DFT results

PBE gives Ti2Ge2TeO (space group No. 99) (on the lattice of Zr2Ge2TeO) (remark: doubtful) a density of states within about 0.2 eV of the Fermi level of 0.262 states/eV per atom. PET-OMAD-S (machine-learned potential) predicts that ZnGeN2 (space group R3m) has a lowest optical phonon at the zone centre (negative if imaginary) of 119.8 cm⁻¹.